Calculated properties

According to r2SCAN, a neutral W-on-Ru antisite in W2Ru3Ir3 (P-6m2) (24-atom cell) has a mean outward relaxation of the nearest neighbours around the defect of 0.012 Å and a largest host-atom relaxation distance of 0.076 Å.
At the MACE-MPA-0+D3(BJ) (machine-learned potential) level, ordered InTe0.5Se0.5 (P63mc) shows a formation energy per atom of -0.4 eV/atom.
According to MACE-MPA-0 (machine-learned potential), Sr3Ca3As4P2 (P-62m) has an elastic stiffness constant C44 of 28.03 GPa, a largest normal-mode wavenumber at the simulation cell's Brillouin-zone center of 301.3 cm⁻¹, a mixing enthalpy with respect to P-62m Ca3As2P and P-62m Sr3As2P of 9.755 meV per atom, a VRH Poisson's ratio of 0.254, a longitudinal sound speed in the polycrystalline material of 4.748 km/s and a polycrystalline transverse sound velocity of 2.727 km/s.
According to PBEsol, the (110) facet of Fe2CoPd3 (P4/mmm) (5.6 Å film) has a net magnetic moment μ of 1.6 μB/atom.
According to LDA, the (001) facet of KGaH2 (Cmcm) (18.0 Å film) has an IP of 2.5 eV.
At the r2SCAN level, Ba2AgAuO4 (P4/mmm) shows a DOS within ~0.4 eV of EF of 0.591 states/eV per atom.
According to r2SCAN, a neutral Zn vacancy in Y4ZnGa3 (Pmm2) (32-atom cell) has a largest host-atom relaxation distance of 0.067 Å.
At the LDA level, the (110) facet of RhPtNiGa (F-43m) (8.4 Å film) shows a net magnetic moment μ of 0.2 μB/atom.